{"formula": "α-Al2O3", "sg": "R-3c", "case": "iron interstitial (Fe(i))", "xc": "HSE06", "remark": "a lower state may be missing; less sure for a partly filled d or f shell; the host's gap may be too narrow; this method missed its lab check", "(2−/0) level relative to the valence band maximum [eV]": 7.59, "(2−/0) level's depth below the conduction band minimum [eV]": 0.52}
{"formula": "α-GeTe", "case": "hafnium on the germanium site (HfGe), under the most favourable growth conditions for the dopant, Δμ_Hf = -2.86 eV and Δμ_Ge = 0 eV relative to the elemental phases", "xc": "r2SCAN+rVV10 with HSE06 band edges + a hydrogenic model with r2SCAN's band mass", "remark": "not checked against measurements", "defect formation energy at the valence band maximum (q = +1) [eV]": 1.86, "defect formation energy at the valence band maximum (q = 0) [eV]": 2.58}
{"formula": "ordered Hf0.5Zr0.5O2", "sg": "P-1", "case": "titanium on the hafnium site (TiHf), alloy with an ordered atomic arrangement", "xc": "r2SCAN with HSE06 band edges", "remark": "less sure for a partly filled d or f shell; the host's gap may be too narrow; this method missed its lab check", "(1−/0) level relative to the valence band maximum [eV]": 3.99, "(1−/0) level's depth below the conduction band minimum [eV]": 1.39, "(2−/1−) level relative to the valence band maximum [eV]": 4.93, "(2−/1−) level's depth below the conduction band minimum [eV]": 0.45}
{"formula": "N dopant at the O site of amorphous In-Zn-O with cation ratio In:Zn = 5:1", "case": "on a threefold-coordinated O site with In neighbors at 2.06, 2.13 and 2.24 Å in the pristine host", "xc": "HSE06", "remark": "a learned potential made the glass; not checked against measurements, and a related check on crystals missed; a single hole may be bound too weakly; one site in one model", "(1−/0) level's depth below the conduction band minimum [eV]": -0.14, "(1−/0) level relative to the valence band maximum [eV]": 2.03}
{"formula": "ionization of the monoanion [Ce(SO4)2(H2O)6]⁻ to the dianion [Ce(SO4)2(OH)(H2O)5]²⁻ and H⁺ in aqueous media", "case": "ligand, in any protonation state: sulfate", "xc": "LC-ωPBE-D3(BJ)/SMD//B3LYP-D4 with no outer waters and a literature proton hydration energy", "remark": "the same calculation in ωB97M-V/SMD missed its lab check; the method's mean absolute error on like measurements is 4.1 log units", "acid dissociation exponent at 25 °C": 15.8}
{"formula": "Ge-I", "case": "substitutional chromium atom (CrGe), lowest-energy configuration for each charge state", "xc": "r²SCAN", "lowest principal value of the force dipole tensor at defect charge q = -2, Fermi level at the top of the valence band (positive when it dilates the crystal) [eV]": -0.6, "elastic dipole tensor, middle principal component, q = -2, EF at VBM, positive if the defect expands the lattice [eV]": 5.2, "highest principal component of the elastic dipole tensor, P_max (charge state -2, Fermi level at the valence band maximum, positive for expansion of the host) [eV]": 5.2}
{"formula": "Si–N bond-breaking reaction between HF and Si(NHSiH3)2(OH)-NHSiH3 (silicon nitride in the cluster approximation) under aqueous conditions", "case": "with 3 extra explicit water molecules and 1 M etchant, via an associative route", "xc": "r2SCAN-D4/SMD//B3LYP-D4", "remark": "this method missed its lab check; the change with temperature is unreliable; ωB97M-V's Si-N barriers are far below those from measured etch rates", "base-10 logarithm of the per-bond Eyring rate in s⁻¹ at 80 °C and an etchant concentration of 1 mol L⁻¹": 4.8}
{"formula": "the gas-phase reaction Ir(MeCp)(C4H6) → Ir(C4H6) + MeCp", "case": "C4H6: butadiene", "xc": "a collision-limit estimate on PBE0-D3(BJ)", "remark": "not checked against measurements", "log10 of the upper limit to the high-pressure-limit rate constant (s⁻¹) at 200 °C": -35.6, "log10 of the upper limit to the high-pressure-limit rate constant (s⁻¹) at 300 °C": -25.7, "log10 of the upper limit to the high-pressure-limit rate constant (s⁻¹) at 400 °C": -18.7}
{"formula": "HI adsorbed on Ru(0001) precovered with 5.9 I per nm²", "case": "1.02 nm² cell", "xc": "rev-vdW-DF2", "remark": "this method missed its lab check on clean surfaces", "adsorption energy (negative values indicate binding) [eV]": -0.74}
{"formula": "Si28B6P4O75 glass (a borophosphosilicate with Si, B and P in the atomic proportions 14:3:2)", "case": "one CO2 molecule, in the ring of 4 Si, 1 B, 2 P and 7 O atoms forming one cell's bottleneck, centered 1.7 Å from the closest atom of the undeformed glass, with a closest contact of 2.40 Å between C and O", "xc": "r2SCAN on r2SCAN+rVV10 geometries", "remark": "not checked against measurements; the glass is a bond-switching model", "bottleneck energy of the easiest permeation path through the glass, relative to the permeant in vacuum [eV]": 1.72, "percolation barrier for diffusion through the glass, measured from the deepest site [eV]": 1.82}
{"formula": "monoclinic (P21/c) HfO2 with Sn on 37.5% of the cation sites", "case": "stress-free, one quasi-random Hf20Sn12O64 cell", "xc": "r2SCAN+rVV10", "remark": "not checked against measurements; the monoclinic phase is strongly distorted", "smallest pseudocubic lattice constant [Å]": 5.001, "intermediate axis length of the pseudocubic unit cell [Å]": 5.132, "longest pseudocubic lattice constant [Å]": 5.479}
{"formula": "alpha-quartz SiO2", "sg": "P3_221", "case": "nitrogen on the oxygen site (NO), charge +1, spin 1, about C1 symmetry, nucleus: O with 2 Si at 1.58 to 1.63 Å, 2.67 Å from the atom with the most spin", "xc": "PBEsol on HSE06 geometries", "remark": "HSE06, which gave the structure, may spread the hole too far", "¹⁷O A_iso [MHz]": 0.36, "¹⁷O anisotropic HFCC A_aniso (A∥ = A_iso + 2A_aniso) [MHz]": -4.44, "¹⁷O nuclear quadrupole coupling e²Qq/h [MHz]": -4.91, "Voronoi atomic spin population ρ [electrons]": 0.062}
{"formula": "diamond cubic Si", "sg": "Fd-3m", "case": "native silicon interstitial (Si(i)), charge +1, spin 1/2, about C3v symmetry, nucleus: Si with 4 Si at 2.35 to 2.36 Å, 5.68 Å from the atom with the most spin, mean of 3 alike", "xc": "HSE06", "remark": "this charge is never the stable one; the isotropic part lacks core polarization", "Si-29 contact hyperfine constant [MHz]": -18.0, "b(²⁹Si) (A∥ = a + 2b) [MHz]": -0.16}
{"formula": "β-Ga2O3 (C2/m) containing Mo_Ga defects at 9.5×10²⁰ cm⁻³ (2.5% of all Ga sites)", "case": "dopants: neutral and periodic, site neighbors: 6 O, lattice: undoped r2SCAN, SOC: off", "xc": "TASK on r2SCAN geometries", "remark": "not checked against measurements; one dopant per cell can't show mixed charge states", "free carriers per dopant in the host bands": 0.00}
{"formula": "Pd at the Σ13 (320)[001] symmetric tilt grain boundary in fcc Cu", "case": "one solute atom per 0.69 nm²", "xc": "PBEsol", "remark": "only its sign in r2SCAN was checked against measurements", "change in ideal work of separation per segregant atom, Rice-Wang thermodynamic model, segregant at its most favourable site on either fracture surface (negative if embrittling) [eV]": 0.28}
{"formula": "beta-Ga2O3", "case": "manganese on the gallium site (MnGa), charge +1, spin 3/2, on the Ga site with 6 O at a mean 2.00 Å, about Cs symmetry, nucleus: O with 2 Ga at 1.87 Å and 1 Mn at 1.89 Å, 1.89 Å from the atom with the most spin", "xc": "HSE06", "principal component of A(¹⁷O) with the smallest absolute value [MHz]": 1.22, "intermediate-magnitude principal value of the ¹⁷O hyperfine tensor [MHz]": -4.18, "¹⁷O principal hyperfine coupling constant (largest in magnitude) [MHz]": 6.84, "A_iso^core(¹⁷O) [MHz]": 0.62}
{"formula": "gaseous Zr(MeCp)2⁻", "case": "quartet, anion of: bis(methylcyclopentadienyl)zirconium", "xc": "ωB97X-D3(BJ)", "Zr Hirshfeld charge [e]": -0.02, "Hirshfeld charge on each methylcyclopentadienyl ligand [e]": -0.49, "integrated spin density on the Zr atom (Hirshfeld partitioning)": 2.05, "Hirshfeld spin population on each methylcyclopentadienyl ligand": 0.48}
{"formula": "hydroxylated monoclinic ZrO2(001), with 7.5 bridging OH per nm²", "case": "reaction O-HfCl3* + H2O → O-HfCl2(OH)* + HCl (co-reactant's ligand exchange; following O-H* + HfCl4 → O-HfCl3* + HCl; the grafted Hf is bonded to two O and one OH of the surface), 1.07 nm² cell", "xc": "transition-state theory on RPBE//r2SCAN+rVV10", "remark": "r2SCAN+rVV10 missed its lab check on barriers; a higher saddle may lie on the way; a lower path may exist; other bonds change too; the barrier may be largely the molecule's release from another site; the products lie above the transition state", "log10(k/s⁻¹) from the adsorbed state at 400 °C": 2.8}
{"formula": "In-Zn-O in the amorphous phase (In:Zn at. ratio 1:3)", "case": "Zn atom (bonded to 4 O at 1.91 to 2.06 Å) (the higher in coupling of 2 such), defect-free, melt-quenched sample 4", "xc": "LAK on r2SCAN geometries", "remark": "such values missed their lab check; a learned potential made the glass", "⁶⁷Zn NMR quadrupolar coupling parameter C_Q [MHz]": 18.4}
{"formula": "aqueous half-reaction [RuF(OH)(H2O)4]²⁺ + H⁺ + e⁻ ⇌ [RuF(H2O)5]²⁺", "xc": "ωB97M-V/C-PCM//B3LYP-D4 with no outer waters", "remark": "the same calculation in ωB97M-V/SMD missed its lab check", "standard reduction potential vs. SHE [V]": 1.87}
{"formula": "Si-Si cleavage reaction between F⁻(aq) and the SiH2F-SiH3 cluster model of silicon", "case": "with 3 extra explicit water molecules and 1 M etchant, via an associative route", "xc": "PBE0-D3(BJ)/SMD//B3LYP-D4", "remark": "this method missed its lab check", "ΔG of the product complex vs. separated reactants (25 °C) [kJ mol⁻¹]": -82.7}
{"formula": "CoSi", "sg": "P213", "case": "free-standing 0.66 nm thick (100) film, 12 atomic layers, both faces Co/Si-terminated and cut 0.87 Å above the next Co/Si layer, with 5.2 O atoms/nm² adsorbed in an ordered layer on the top face", "xc": "r²SCAN", "remark": "magnetic here, unlike the bulk, perhaps spuriously", "highest atom-resolved magnetic moment [Bohr magnetons]": 0.91, "lowest signed atom-resolved magnetic moment (positive along the largest moment) [Bohr magnetons]": -0.04, "net total of the atom-resolved magnetic moments (13-atom cell) [Bohr magnetons]": 2.87}
{"formula": "AlMe2(OiPr) adsorbed on Si0.5Ge0.5(100), with OH on each dimer's Si and H on its Ge, on alternate sides of the row", "case": "coverage 0.82 per nm², reacted: AlC5H14O2 (with OH from the surface, on Si)", "xc": "ωB97M-V//r2SCAN+rVV10", "remark": "not checked against measurements; one random arrangement of the alloy; counts from the monomer, though the vapour can be largely dimers; other products may be lower", "adsorption energy of the reacted state relative to the gas-phase molecule (negative if exothermic) [eV]": -1.68}
{"formula": "the aqueous cleavage of the Si-N bond of Si(NH2)3-N(SiH3)2 (a cluster model of silicon nitride) by water (helped by H2PO4⁻)", "case": "3 further explicit waters, etchant at 1 mol/L, associative path", "xc": "ωB97M-V/SMD//B3LYP-D4", "remark": "this method missed its lab check", "ΔG_TS4 relative to the sum of the isolated reactants (Si-N scission, T = 25 °C) [kJ mol⁻¹]": 23.1, "ΔG of the product complex vs. separated reactants (25 °C) [kJ mol⁻¹]": -65.2}
{"formula": "bond-breaking step that turns adsorbed Al(CH3)2Cl into adsorbed Al(CH3)2 plus chlorine adatom on Al/Ni-terminated NiAl(110)", "xc": "harmonic transition-state theory on r2SCAN+rVV10//rev-vdW-DF2", "remark": "the same calculation in rev-vdW-DF2 missed its lab check on barriers; the saddle has no imaginary mode on a rigid slab", "log10 k_fwd (s⁻¹) at 200 °C": 11.8, "log10 k_fwd (s⁻¹) at 300 °C": 12.0, "log10 k_fwd (s⁻¹) at 400 °C": 12.2, "log10 of the backward rate constant in site⁻¹ s⁻¹ at 300 °C and unit coverages": 11.5, "log10 of the probability of reaction per surface impingement from the gas at 300 °C": 0.0}
{"formula": "the gas-phase dissociative ionization e⁻ + BMe(PH3) → B(PH3)⁺ + CH3 + 2 e⁻", "xc": "ωB97M-V//ωB97X-D3(BJ)", "remark": "not checked against measurements; a ground state's spin is unsure", "thermochemical threshold Eth(0 K) [eV]": 10.37}
{"formula": "indium gallium zinc oxide InGaZnO4", "sg": "P2/m", "case": "rhenium on the gallium site (ReGa), Ga and Zn ordered in rows, charge +3, spin 1/2, about Cs symmetry, nucleus: Re with 5 O at 1.79 to 2.08 Å, part of the defect and with the most spin", "xc": "HSE06", "remark": "transition-metal guests' couplings missed their lab check; the orbital term is left out, and may be large", "axial ¹⁸⁷Re hyperfine coupling b (A∥ = a + 2b) [MHz]": -228}
{"formula": "Pca2₁ Hf0.5Zr0.5O2 with 6.25% Sb on cation sites, compensated by vacancies on 1.56% of O sites", "case": "no applied stress, one quasirandom Hf15Zr15Sb2O63 supercell, lowest-energy route found for polarity inversion of 32 f.u., path unconstrained", "xc": "r²SCAN", "remark": "not checked against measurements", "ferroelectric switching energy barrier [meV per formula unit]": 45.1}
{"formula": "hydrogen interstitial near the heterointerface of an amorphous Al2O3 film on amorphous InGa3Zn2O8", "case": "on the a-Al2O3 side, 0.6 Å from interface 1, bonds to O: 1 at charge +1, 2 at charge -1", "xc": "r²SCAN", "remark": "one site in one model; shallow levels aren't counted", "q for E_VBM ≤ EF ≤ E_CBM in a-InGa3Zn2O8 [e]": 1}
{"formula": "gas-phase dissociative electron attachment e⁻ + Se(SMe)2 → Se(SMe)⁻ + SMe", "xc": "CCSD(T)//ωB97X-D3(BJ)", "remark": "not checked against measurements", "thermochemical threshold Eth(0 K) [eV]": 0.24}
{"formula": "amorphous HfO2 with 6.7 OH/nm²", "case": "reaction [C4H9O3P]H* + Hf(MeCp)2Me(OMe) → [C4H9O3P]Hf(MeCp)2(OMe)* + CH4 (Hf(MeCp)2Me(OMe) = methoxo(methyl)bis(methylcyclopentadienyl)hafnium) at a full inhibitor layer of butylphosphonic acid (bound by BuPO3H2 + OH* → PC4H10O3* + H2O; 3.3 per nm²), less one molecule per cell,, surface cell area 1.19 nm²", "xc": "ωB97M-V//r2SCAN+rVV10", "remark": "not checked against measurements; one patch of a glass that a learned potential made", "reaction energy with the products still adsorbed, referenced to the separated reactants [eV]": -2.57, "reaction energy from the separated reactants to the separated products [eV]": -2.33}
{"formula": "aqueous-phase scission of the Si-O linkage by H3PO4 in the Si(CH3)(OH)2-OSiH3 cluster representing a low-κ SiCOH dielectric", "case": "with 3 extra explicit water molecules and 1 M etchant, via an associative route", "xc": "DLPNO-CCSD(T)/CBS//B3LYP-D4 plus ωB97M-V/SMD solvation", "remark": "this method missed its lab check; the change with temperature is unreliable", "base-10 logarithm of the per-bond Eyring rate in s⁻¹ at 80 °C and an etchant concentration of 1 mol L⁻¹": -3.1, "base-10 logarithm of the per-bond Eyring rate in s⁻¹ at 160 °C and an etchant concentration of 1 mol L⁻¹": -2.1}